DFT results

Crystal	Space group	System	Method	Remark	Result
Cs2PbBr4	C2/m	+2% biaxial strain in the (010) plane	r²SCAN	-	maximum first-shell Pb–neighbour separation r$_{max}$ 3.067 Å; strain component in the direction normal to (010) -1.572 %
ordered Mg$_{0.25}$Cd$_{0.75}$Te	P3m1	-	r²SCAN	without LO-TO splitting	highest Γ-point phonon frequency 258 cm-1